H-passivated Si(001)-2×1, except at the reaction site, with a single subsurface P atom just below that site, reaction Cl* + H* → HCl(g) (recombinative desorption) at the two atoms of one dimer (Si-Cl and Si-H), 2.36 nm² surface cell | RPBE//r2SCAN+rVV10 (remark: r2SCAN+rVV10 missed its lab check on barriers) | barrier height: 1.85 eV | ΔE‡_rev (adsorbed products): 0.25 eV | overall barrier height, largest energy difference between any state and a later, higher one, counting desorption: 1.85 eV
amorphous phase of In-Ga-Zn-O with 4:2:3 cation stoichiometry, Zn atom (bonded to 4 O; 2.90 Å from the defect) at interstitial H (charge +1; as a hydroxyl; nearest metals Zn at 2.3 Å, Zn at 2.4 Å, Zn at 2.8 Å, In at 2.9 Å and Zn at 2.9 Å) | LAK on r2SCAN geometries (remark: such values missed their lab check; a learned potential made the glass) | electric quadrupole interaction constant C_Q(⁶⁷Zn): -11.1 MHz
hexagonal SiC (4H, P6₃mc) with 1.0×10²¹ Al atoms/cm³ occupying 2.08% of the Si positions, r2SCAN cell dimensions of the dopant-free crystal, periodic neutral dopants, h site 4-fold coordinated by C, local point group 3m, spin-orbit effects excluded | r2SCAN (remark: the same calculation in HSE06 missed its lab check; another form is close in energy, and other methods may prefer it) | rigid-band optical effective mass of the undoped host along the c axis at the same hole density: 1.02 m_e | optical mass m*$_{opt}$ normal to c (undoped host, rigid bands, same hole concentration): 1.11 m_e
amorphous InGaZnO4 (cooled at 270 K/ps), O atom (neighbours Ga at 1.92 Å (which has 4 O), In at 2.20 Å (4 O), In at 2.24 Å (5 O), In at 2.35 Å (6 O); 2.7 Å from the defect) at an O vacancy (charge +1; the missing O was bonded to 2 In and 2 Zn; nearest metals Zn at 1.9 Å, In at 2.2 Å, In at 2.3 Å, Zn at 2.5 Å and Zn at 3.2 Å) | LAK on r2SCAN geometries (remark: not checked against measurements; a learned potential made the glass; this form is never the stable one in HSE06) | isotropic ¹⁷O hyperfine constant a$_{iso}$: -84.0 MHz | principal ¹⁷O hyperfine coupling constant of smallest magnitude: -77.0 MHz | ¹⁷O hyperfine coupling A$_{yy}$ (intermediate-magnitude principal value): -77.0 MHz | ¹⁷O hyperfine principal value (largest in magnitude): -98.0 MHz
α-Al$_2$O$_3$(0001) (hydroxylated, bridging OH: 15.3 nm⁻²), band of the bend of OH bonded to two Al (mixed with the rock of CH3 bonded to Si; the 2nd highest in wavenumber of 3 such; 2 modes per cell) at the reacting site after the step O-H* + SiMe3Cl → O-SiMe3* + HCl, cell area 1.4 nm² | r2SCAN+rVV10 (remark: such values missed their lab check in r2SCAN+rVV10; the product may have lower forms) | harmonic band position averaged over modes with intensities as weights: 853 1/cm | harmonic frequency with H replaced by D: 681 1/cm
the reaction CH3CH(C)NCHC* → CH3C(C)NCHC* + H* on Ni(111) | optB88-vdW//rev-vdW-DF2 (remark: the same calculation in rev-vdW-DF2 missed its lab check) | forward activation barrier from the adsorbed reactant: 0.62 eV
complex of one oxygen vacancy and 2 hydrogen atoms near the a-HfO$_2$/a-In$_3$GaZn$_2$O$_8$ interface, a-In$_3$GaZn$_2$O$_8$ side of interface 2, d = 0.5 Å | HISS (remark: one site in one model; the defect moves or rebonds away from this site; a lower structure may be missing; not checked against measurements) | total binding energy with respect to 2 isolated H atoms (positive = stable), with the charge state held at +2: 4.54 eV | binding energy of 2 H relative to free atoms (positive = bound), with the Fermi level at the conduction band minimum of amorphous In$_3$GaZn$_2$O$_8$: 4.54 eV
the reaction Si3H8* → SiH3SiH2* + SiH3* on Ni/Si-terminated NiSi(010) (axes b < a < c) | r2SCAN+rVV10//rev-vdW-DF2 (remark: the same calculation in rev-vdW-DF2 missed its lab check; an adsorbate has partly split) | forward activation barrier from the adsorbed reactant: 0.60 eV
Si(001)-(2×1):H surface, band of the rock of BH2 bonded to two Ge (one mode per cell) at the reacting site after the step BH3(g) + H* → BH2* + H2(g) (at a surface Ge atom next to Ge), cell area 2.4 nm² | rev-vdW-DF2 (remark: not checked against measurements; the product may have lower forms) | infrared intensity per cell for polarization perpendicular to the surface: 0.0 km/mol
N on O's site in amorphous Ga-Zn oxide (Ga:Zn = 5:1), at an O site originally bonded to Ga at 1.83 Å, Ga at 1.84 Å, Ga at 1.92 Å, Fermi level at the conduction band minimum, against ½N2 and ½O2 | r2SCAN (remark: a learned potential made the glass; not checked against measurements, and a related check on crystals missed; a single hole may be bound too weakly; one site in one model) | E$_f$ (q = 0): 4.68 eV
HfCp2Cl2 adsorbed on bare Mo(110), adsorbed without dissociation, 0.89/nm² | vdW-DF2 (remark: at best metastable, as a reacted form is lower in r2SCAN+rVV10) | shortest bond from adsorbate Cl to surface Mo: 2.64 angstrom
the gas-phase reaction LiCp → Li + Cp | ωB97M(2)//PBE0-D3(BJ) (remark: not checked against measurements) | enthalpy of bond dissociation at 298 K: 360.7 kJ mol⁻¹
Nb–N bond breaking by HF(aq) aided by H3O⁺(aq) at an oxidized niobium nitride surface (cluster model: NbO(OH)2-NHNbO(OH)2), extra explicit H2O: 3, etchant: 1 mol/L, preassociated, pathway: metal binds incoming ligand first | ωB97M-V/SMD//B3LYP-D4 (remark: this method missed its lab check; the metal has fewer neighbors than in many solids, so may react far more easily than its film; the metal may hold too few waters; ωB97M-V's barriers on metals are below measured ones; forms with a further bridge, which can be much lower, were left out) | Gibbs free energy of activation ΔG‡ at 25 °C for the greatest climb from the reactants or any previously reached minimum: 46.2 kJ mol⁻¹ | log10 of the reaction rate per bond in 1/s from the Eyring equation at 25 °C with the preassociated etchant complex at 1 M: 4.7
polar orthorhombic (Pca21) HfO$_2$ with Nb on 6.25% of the cation sites and N on 3.12% of the anion sites, σ = 0, single SQS configuration, Hf$_{30}$Nb$_2$O$_{62}$N$_2$ | HSE06 on r2SCAN+rVV10 geometries (remark: not checked against measurements) | calculated E$_{gap}$ (counting any defect levels): 4.56 eV
beta-Si$_3$N$_4$ (0001) with 6.0 OH and 6.0 NH groups per nm², MoCl5 adsorbed on a full inhibitor layer of (dimethylamino)trimethylsilane (bound by SiMe3(NMe2) + H* → SiC3H9* + C2H7N; 2.0 per nm²), less one molecule per cell,, 1.50 nm² supercell | r2SCAN+rVV10 (remark: not checked against measurements; the slab has a lower form) | adsorption energy of the intact molecule, negative when bound: -1.37 eV
clean RuAl(110), Cl atom (in Cl2Si; bonded to Si; one of 2 alike) of reacted SiHCl3 (split into Cl2Si (on Ru), H (on Ru) and Cl (on Al and Ru)), areal coverage of 1.00 per square nanometer | r2SCAN on r2SCAN+rVV10 geometries (remark: other products may be lower) | ground-state QTAIM charge of Cl: -0.75 e | QTAIM charge of Cl in the presence of the core hole, including the hole's charge: -0.07 e | Bader electron gain ΔN of the adsorbate in response to core ionization (overestimates the transferred charge): 0.75
the intermediate in the aqueous cleavage of the Ti-N bond of Ti(NH2)3-NHTi(NH2)3 (a cluster model of a nitrogen-rich nitride of Ti) by HF2⁻, 3 further explicit waters, etchant at 1 mol/L, a path on which the metal first binds the new group; at this point: with the bond whole and a new group other than water on the metal | ωB97M-V/SMD//B3LYP-D4 | WBI of the Ti–N bond to the leaving group: 0.43 | IAO atomic charge at the Ti centre: 1.33 e | partial charge on the leaving nitrogen from intrinsic atomic orbital analysis: -0.95 e
gaseous [AlMe2(OtBu)]2 | PBE0-D3(BJ) | total dipole moment: 0.01 D | E$_{HOMO}$: -6.85 eV | calculated E$_{gap}$ (HOMO-LUMO): 6.53 eV | zero-point vibrational energy: 1045.1 kJ mol⁻¹ | standard molar entropy S°_m(298 K): 670 J/(mol K) | ω of the strongest IR band (harmonic): 970 1/cm
zinc-blende SiGe, Tc-on-Si substitution (TcSi), an ordered alloy, charge -1, atom: Si with 4 Ge at 2.40 Å, 3.9 Å from the defect | r2SCAN ΔSCF (remark: such values missed their lab check; one k-point can split like atoms by about 0.3 eV; the frozen core may make Si's shifts 10 to 20% too large) | Si 2p BE shift vs. pristine crystal: -0.37 eV | initial-state Si 2p binding-energy shift with respect to the pristine crystal: -0.33 eV | final-state term of the Si 2p CLS (referenced to the defect-free bulk): -0.04 eV
gas-phase reaction Lu(OH)3 → Lu(OH)2 + OH | ωB97M(2)//PBE0-D3(BJ) (remark: not checked against measurements) | enthalpy of bond dissociation at 298 K: 489.4 kJ mol⁻¹
antipolar orthorhombic (Pbca) ZrO2 with Gd on 6.25% of the cation sites, Ga on 6.25% of the cation sites and compensating vacancies on 3.12% of the O sites, stress-free, one quasi-random Zr28Gd2Ga2O62 cell | LDA (remark: not checked against measurements; 4f levels left out) | calculated E$_{gap}$ (counting any defect levels): 3.59 eV
gas-phase dissociative ionization e⁻ + MoO2Cl(NEtMe) → MoOCl(NEtMe) + O⁺ + 2 e⁻ | PBE0-D3(BJ)//ωB97X-D3(BJ) (remark: not checked against measurements; a ground state's spin is unsure) | 0 K thermochemical threshold energy: 20.15 eV
perovskite SrTiO3, (001) film at -3% biaxial strain, space group I4cm | PBEsol (remark: not checked against measurements) | min. optical phonon freq. at Γ (20 atoms/cell, no NAC): 107 1/cm | ω$_{max}$(Γ) (optical modes, 20-atom cell, no LO-TO splitting): 846 1/cm
Ga single atom on defective free-standing 1H-WSe$_2$ monolayer with one missing W atom, adsorption from the upper side, 80 sheet atoms per supercell | r2SCAN+rVV10 | highest occupied level relative to vacuum on the atom side: -5.15 eV | lowest unoccupied molecular orbital (LUMO) energy with respect to the vacuum on the atom's side of the sheet: -4.68 eV
Si–O bond cleavage in SiF$_3$-OSiH$_3$ (a cluster model of SiO$_2$) by H$_2$PO$_4$⁻ in aqueous solution, 3 additional explicit water molecules, 1 M etchant, associative mechanism | ωB97M-V/SMD//B3LYP-D4 (remark: this method missed its lab check; no saddle was found, so a constrained structure stands in for it) | free energy of the Si–O bond-forming transition state TS1 relative to the isolated reactants at 25 °C: 23.3 kJ mol⁻¹
homogeneous gas reaction in which WO2Cl2 and AlH3 swap ligands to yield WH(O)2Cl and AlH2Cl | PW6B95-D3(BJ)//ωB97X-D3(BJ) (remark: not checked against measurements) | relative enthalpy ΔH of the singlet TS in step 2 of 2 at 298 K (separated reactants as zero): -87.0 kJ mol⁻¹
gaseous IrOCl, name: chlorooxoiridium | ωB97M-V without VV10//ωB97X-D3(BJ) | permanent electric dipole moment: 1.00 D
a-SiO$_2$ with an OH site density of 4.1 sites/nm², reaction Ru(dmbd)(CO)3 → Ru(dmbd)(CO)2* + CO (Ru(dmbd)(CO)3 = tricarbonyl(2,3-dimethylbutadiene)ruthenium) at a full inhibitor layer of butylphosphonic acid (bound by BuPO3H2 + OH* → PC4H10O3* + H2O; 3.4 per nm²), 1.45 nm² supercell | r2SCAN+rVV10 (remark: not checked against measurements; from a constrained structure, not a true saddle; one patch of a glass that a learned potential made; the slab has a lower form) | transition-state level, with the zero of energy at the separated reactants: 4.47 eV | ΔE‡ (from the adsorbed state): 5.20 eV
Ga3 Lu1 (Pm$\bar{3}$m), r²SCAN geometry | r2SCAN + Boltzmann transport with a constant mean free path (remark: this method missed its lab check) | ordinary low-field Hall coefficient R$_H$ at 295 K (negative for electrons): -0.330 ×10⁻¹⁰ m³/C
gaseous Si(CF3)Cl2, name: dichloro(trifluoromethyl)silicon | ωB97X-D3(BJ) | distance between Si and C: 1.949 angstrom | center-to-ligand Si-Cl separation: 2.032 angstrom | C-Si-Cl bond angle: 106 deg | angle Cl-Si-Cl: 111 deg
H3PO4-facilitated splitting of the Si–N linkage of Si(NH2)3-NHSi(OH)3 (a molecular model of silicon nitride) by water in aqueous media, associative attack at 1 molar etchant, with 3 more water molecules included explicitly | LC-ωPBE-D3(BJ)/SMD//B3LYP-D4 (remark: this method missed its lab check; the change with temperature is unreliable; probably overstates the barrier, as another protonated group would leave first; another path, with a much lower barrier, may be taken instead; ωB97M-V's Si-N barriers are far below those from measured etch rates) | log10 of the pseudo-first-order Eyring rate constant per bond in s⁻¹ at 80 °C and 1 mol/L etchant: -1.7 | log10 of the pseudo-first-order Eyring rate constant per bond in s⁻¹ at 160 °C and 1 mol/L etchant: 1.3
AlHCl$_2$* dissociation to AlHCl* + Cl* on the IrAl(110) surface exposing both Al and Ir | RPBE//rev-vdW-DF2 (remark: a bond is so stretched that an adsorbate may be little more than its pieces) | forward activation barrier from the adsorbed reactant: 0.41 eV